Computed values

reactant-side complex along the gas-phase abstraction path from IrCl(CO)3 + SiCl3 to Ir(CO)3 + SiCl4, spin doublet by PW6B95-D3(BJ)//ωB97X-D3(BJ) (remark: not checked against measurements; strong spin-orbit coupling is left out) → enthalpy at 298 K relative to the separated reactants -151.2 kJ/mol